DFT results

r2SCAN run on As3 Ga5 S3 [Pmm2] finished: hole effective mass along the a axis = 0.11 mₑ, hole effective mass along [001] = 0.63 mₑ
r2SCAN run on P1 Ta1 [P-6m2] finished: average interband dielectric loss factor ε″ over the 800–2500 nm band = 17